A Ti atom (bonded to 5 N at 1.96 to 2.16 Å and 1 O at 2.16 Å; bonded to the added O; 2.2 Å into the electrode from the electrode's other outer plane) at O on N's site (4.3 Å into the electrode from the electrode's outer plane) in a stack of TiN(001)/m-ZrO2(010)/TiN(001) (+5.5 O/nm²) was studied in r²SCAN ΔSCF (remark: atoms' shifts narrowly missed their lab check; one small model of the interface), where its Ti 2p binding energy shift with respect to the same atom without the defect equals 0.11 eV.